DFT (r2SCAN) gives Ba2LuTaO6 (space group Fm-3m) (remark: has imaginary modes; without LO-TO splitting) a highest optical phonon frequency at Γ of 824 cm-1.
DFT (r2SCAN) predicts that AuCd-type MoIr (calculated at 300 K) has a median mean free path of heat carriers of 36 nm, a median phonon group velocity (heat-carrying modes) of 1.9 km s⁻¹ and a τ_median of heat-conducting phonons of 20 ps.